{"formula": "an O vacancy near the interface of SiO2 on relaxed Si0.75Ge0.25(001)", "case": "3.1 Å into the amorphous SiO2 from interface 1, at a site bonded to 2 Si", "xc": "HSE", "remark": "one site in one model; one charge is only metastable; not converged with the cell's size; this method missed its lab check", "ε(+2/+1) − E_VBM, Si0.75Ge0.25 [eV]": -0.46, "E_C − E_t (+2/+1, Si0.75Ge0.25) [eV]": 1.46, "defect level (+2/+1) above E_V of a-SiO2 [eV]": 3.66, "conduction band minimum of amorphous SiO2 minus the (+2/+1) charge transition level [eV]": 3.81, "ε(+2/0) − E_VBM, Si0.75Ge0.25 [eV]": -1.43, "E_C − E_t (+2/0, Si0.75Ge0.25) [eV]": 2.44}